First-principles data

compound & symmetry & system & method & density of states within about 0.4 eV of the Fermi energy [states/eV per atom] \\
\hline
NbS$_{7}$SeW$_{3}$ & Cm, monoclinic & chlorine at the sulfur position (Cl$_{\mathrm{S}}$) (site 4 of 7), 1 of 14 replaced & r²SCAN & 0.171 \\
In$_{3}$NSb$_{2}$ & I$\bar{4}$m2, tetragonal & - & r2SCAN+SOC & 0.202 \\
Rh$_{3}$ScSi$_{7}$ & R$\bar{3}$c, rhombohedral & indium at the silicon position (In$_{\mathrm{Si}}$) (9-fold site), 1 of 28 replaced & HSE06 & 0.064 \\
Al$_{2}$Pd & Fm$\bar{3}$m, cubic & cobalt at the palladium position (Co$_{\mathrm{Pd}}$), 1 of 8 replaced & TM & 0.430 \\